[isotropic Eliashberg theory in PBEsol] ReO2I2 (space group I4/mmm): isotropic Eliashberg T_c = 4.0 K
[r2SCAN+rVV10] RbCaI3 (space group R-3): ρ = 3.63 g/cc, atomisation energy per atom = 3.25 eV per atom